Computed values

With r2SCAN, we obtain for a nearest-neighbor N_O–H_i pair in HfO2 (Pca2_1) (q = +2, 3-coordinate O site, point group C1) a H···O distance from the defect H atom to the nearest acceptor it points toward of 2.2 Å, a N-H bond distance at the defect site of 1.017 Å and a net integrated spin magnetization of 0 μB. Calculations on a nearest-neighbor Hf_La–H_i pair in hexagonal La2O3 (P-3m1) (charge +2, C1 symmetry, atom: the defect's H, with 1 O, 1 Hf and 2 La as neighbours) with r2SCAN yield a H···A distance (A = nearest acceptor faced by O–H, here O) of 1.68 Å, a R(O···O) to the nearest acceptor faced by the O–H group of 2.65 Å and a θ(O-H...O) to the closest acceptor in front of the O-H bond of 168 degrees.